When hexagonal As1 Pt2 Te1 (P-6m2, #187) is calculated with r2SCAN, the permittivity at 633 nm (ε1) is -11 and the permittivity at 633 nm (ε2) is 18.
We ran r2SCAN on tetragonal Ga6 La1 Rh1 (P4/mmm, #123) and found that its permittivity at 633 nm (ε1) is -3.3 and its permittivity at 633 nm (ε2) is 21.
When monoclinic Ga5 Mg5 Zn2 (C2/m, #12) is calculated with r2SCAN, the permittivity at 633 nm (ε1) is -18 and the permittivity at 633 nm (ε2) is 27.
When trigonal Co1 Ni2 Sb6 (P-31m, #162) is calculated with r2SCAN, the permittivity at 633 nm (ε1) is 2.4 and the permittivity at 633 nm (ε2) is 50.
We ran r2SCAN on monoclinic Mo2 Pt6 Rh1 (C2/m, #12) and found that its permittivity at 633 nm (ε1) is -11 and its permittivity at 633 nm (ε2) is 56.
When La2Ag3AuSn4 (P-4m2) is calculated with r2SCAN, the permittivity at 633 nm (ε1) is -0.76 and the permittivity at 633 nm (ε2) is 19.
We ran r2SCAN on orthorhombic Ga4 In1 Zn2 (Immm, #71) and found that its permittivity at 633 nm (ε1) is -47 and its permittivity at 633 nm (ε2) is 29.
When rhombohedral P1 S3 Te4 Y8 (R-3m, #166) is calculated with r2SCAN+rVV10, the permittivity at 633 nm (ε1) is 3.7 and the permittivity at 633 nm (ε2) is 14.
We ran r2SCAN on La2Pd4In5 (Fmmm) and found that its permittivity at 633 nm (ε1) is -4.5 and its permittivity at 633 nm (ε2) is 15.
We ran r2SCAN on orthorhombic Pd4 Sb1 Te1 (Cmc21, #36) and found that its permittivity at 633 nm (ε1) is -7.1 and its permittivity at 633 nm (ε2) is 18.
When Ca4InSi3 (Pmm2) is calculated with r2SCAN, the permittivity at 633 nm (ε1) is 8.1 and the permittivity at 633 nm (ε2) is 13.
When tetragonal Ir1 Ni2 V1 (I-4m2, #119) is calculated with r2SCAN, the permittivity at 633 nm (ε1) is 12 and the permittivity at 633 nm (ε2) is 49.
When orthorhombic ordered SrMg0.5Zn1.5 (Imm2, #44) is calculated with r2SCAN, the permittivity at 633 nm (ε1) is -10 and the permittivity at 633 nm (ε2) is 7.8.
We ran r2SCAN on tetragonal ordered Hf0.8Zr0.2C (I4/m, #87) and found that its permittivity at 633 nm (ε1) is 3.2 and its permittivity at 633 nm (ε2) is 15.
When cubic Ga1 Ir1 Sc1 Zn1 (F-43m, #216) is calculated with r2SCAN, the permittivity at 633 nm (ε1) is 6.1 and the permittivity at 633 nm (ε2) is 15.
We ran r2SCAN on CaAlSi2 (P-3m1) and found that its permittivity at 633 nm (ε1) is 15 and its permittivity at 633 nm (ε2) is 12.
When orthorhombic Cu5 Ni1 (Amm2, #38) is calculated with r2SCAN, the permittivity at 633 nm (ε1) is -12 and the permittivity at 633 nm (ε2) is 16.
When tetragonal Ir4 Nb4 Ru5 (I4/m, #87) is calculated with r2SCAN, the permittivity at 633 nm (ε1) is -0.09 and the permittivity at 633 nm (ε2) is 41.
When orthorhombic Ge1 Ir2 Mg1 (Cmcm, #63) is calculated with r2SCAN, the permittivity at 633 nm (ε1) is -2.7 and the permittivity at 633 nm (ε2) is 18.
We ran r2SCAN on orthorhombic Al4 Ca1 Pt1 (Cmcm, #63) and found that its permittivity at 633 nm (ε1) is -4.6 and its permittivity at 633 nm (ε2) is 19.
We ran r2SCAN on Ta3V3Rh2 (Pmm2) and found that its permittivity at 633 nm (ε1) is -6.8 and its permittivity at 633 nm (ε2) is 43.
When monoclinic B2 Co2 Nb1 (P21/m, #11) is calculated with r2SCAN, the permittivity at 633 nm (ε1) is 2.4 and the permittivity at 633 nm (ε2) is 27.
When monoclinic Rh2 Sc2 Zn1 (C2/c, #15) is calculated with r2SCAN, the permittivity at 633 nm (ε1) is 4.0 and the permittivity at 633 nm (ε2) is 20.
We ran r2SCAN on cubic Ru2 Sc1 Y1 (Fm-3m, #225) and found that its permittivity at 633 nm (ε1) is 3.5 and its permittivity at 633 nm (ε2) is 10.